Simulation summary

When trigonal BaSrCr4O8 (P-31m, #162) is calculated with r2SCAN, the crystallographic density Dx is 4.464 g/cm3, the mean NN distance is 1.989 angstrom, the cell length a is 5.446 angstrom, the c lattice constant is 8.123 angstrom and the mean distance between the chromium site and the 4 closest atoms is 1.870 angstrom.
We ran r2SCAN on rhombohedral FeCu2Al4 (R3m, #160) (R3m configuration, 75% heteroatomic pairs) and found that its crystallographic density Dx is 5.073 g/cm3, its mean NN distance is 2.440 angstrom, its cell length a is 4.076 angstrom and its c lattice constant is 39.71 angstrom.
When tetragonal MnPt6Zn (P4/mmm, #123) is calculated with r2SCAN, the crystallographic density Dx is 18.01 g/cm3, the mean NN distance is 2.757 angstrom, the cell length a is 3.909 angstrom, the c lattice constant is 7.789 angstrom and the mean distance between the manganese site and the 12 closest atoms is 2.763 angstrom.
We ran HSE06+D3 on C4O2Se4 (P21/c) and found that its crystallographic density Dx is 3.220 g/cm3, its mean NN distance is 1.500 angstrom, its cell length a is 4.192 angstrom, its b is 12.20 angstrom, its c lattice constant is 8.027 angstrom and its lattice angle β of the conventional cell is 95.96 °.
We ran r2SCAN on orthorhombic Zn2Cd2S2SeTe (Ama2, #40) and found that its crystallographic density Dx is 5.120 g/cm3, its mean NN distance is 2.464 angstrom, its cell length a is 8.247 angstrom, its b is 8.304 angstrom and its c lattice constant is 11.86 angstrom.
We ran r2SCAN on La3In2Ge4 (C2/m) and found that its crystallographic density Dx is 6.835 g/cm3, its mean NN distance is 2.835 angstrom, its cell length a is 12.11 angstrom, its b is 4.336 angstrom, its c lattice constant is 9.477 angstrom and its lattice angle β of the conventional cell is 113.8 °.
When tetragonal RaAgSCl (P4/nmm, #129) is calculated with r2SCAN, the crystallographic density Dx is 6.216 g/cm3, the mean NN distance is 2.920 angstrom, the cell length a is 4.666 angstrom, the c lattice constant is 9.849 angstrom and the mean distance between the chlorine site and the 8 closest atoms is 3.214 angstrom.
When RuSi2 (Immm) is calculated with r2SCAN, the crystallographic density Dx is 6.236 g/cm3, the mean NN distance is 2.431 angstrom, the cell length a is 3.057 angstrom, the b is 4.399 angstrom, the c lattice constant is 6.226 angstrom and the mean distance between the ruthenium site and the 8 closest atoms is 2.474 angstrom.